{"compound": "Si2GeSn", "space_group": "R3m", "system": "(11-20) surface, 8.1 Å film, hydrogen-capped", "method": "PBEsol", "surface energy γ relative to the bulk crystal and gas-phase H2 [J m-2]": 0.158}
{"compound": "NaTaO3(11-20) slab", "space_group": "R3c, #161", "system": "5.5 Å slab", "method": "r2SCAN", "conduction band minimum below the vacuum level [eV]": 1.70}
{"compound": "Cs6O2ICl(11-20) slab", "space_group": "P-6m2, #187", "system": "12.2 Å slab", "method": "SCAN", "calculated bandgap energy [eV]": 1.42}
{"compound": "AgCu(001) slab", "space_group": "P4/nmm, #129", "system": "21.5 Å slab", "method": "r2SCAN", "average nearest-neighbor distance ⟨d_NN⟩ [Å]": 2.592, "slab thickness d between the centres of the outermost atoms [Å]": 19.73, "minimum distance between any two atoms [Å]": 2.482}